Calculated properties

Crystal & Space group & Case & Functional & Remark & Result \\
\hline
rhombohedral Sc3IrO6 & R-3 & interstitial fluorine atom (F_i) & the study of a defect in HSE06 (with r2SCAN's lattice and size correction) & - & defect's acceptor level by HSE06, above the valence-band top 0.64 eV; defect's deepest level by HSE06, from the nearer band edge 0.64 eV \\
CsNa2AuS2 & Pnnm & Ca on Na's site & the study of a defect in HSE06 (with r2SCAN+rVV10's lattice and size correction) & - & defect's acceptor level by HSE06, above the valence-band top 2.81 eV; defect's deepest level by HSE06, from the nearer band edge 0.48 eV; dopant donor level below the conduction-band bottom, by HSE06 0.48 eV \\
Ba2Y2O5 & C2/m & K on Y's site & the study of a defect in HSE06 (with r2SCAN's lattice and size correction) & - & defect's acceptor level by HSE06, above the valence-band top 0.77 eV; defect's deepest level by HSE06, from the nearer band edge 1.33 eV \\
monoclinic Cu2HfTe3 & C2/m & interstitial hydrogen atom (H_i) & a hydrogen-like model (on r2SCAN+rVV10's band mass) & a hydrogen-like estimate & defect's acceptor level by HSE06, above the valence-band top 0.02 eV; defect's deepest level by HSE06, from the nearer band edge 0.02 eV \\
monoclinic K2(SH)I & P21/m & chlorine dopant on a sulfur site (Cl_S) & the study of a defect in HSE06 (with r2SCAN+rVV10's lattice and size correction) & - & defect's acceptor level by HSE06, above the valence-band top 2.70 eV; defect's deepest level by HSE06, from the nearer band edge 2.00 eV; dopant donor level below the conduction-band bottom, by HSE06 2.00 eV \\
orthorhombic CdZn4Te4Se & Imm2 & iron dopant on a cadmium site (Fe_Cd) & the study of a defect in HSE06 (with r2SCAN+rVV10's lattice and size correction) & - & defect's acceptor level by HSE06, above the valence-band top 1.97 eV; defect's deepest level by HSE06, from the nearer band edge 0.07 eV \\
ZrSnO3 & R-3 & interstitial H & the study of a defect in HSE06 (with r2SCAN+rVV10's lattice and size correction) & - & defect's acceptor level by HSE06, above the valence-band top 1.78 eV; defect's deepest level by HSE06, from the nearer band edge 1.21 eV; interstitial hydrogen's donor level below the conduction-band bottom, by HSE06 1.21 eV; formation energy of interstitial H⁺ at the valence-band top, from H2 gas, by HSE06 -0.16 eV \\
CuAsSe & Pbcn & Cu vacancy & a hydrogen-like model (on r2SCAN's band mass) & a hydrogen-like estimate & defect's acceptor level by HSE06, above the valence-band top 0.02 eV; defect's deepest level by HSE06, from the nearer band edge 0.02 eV \\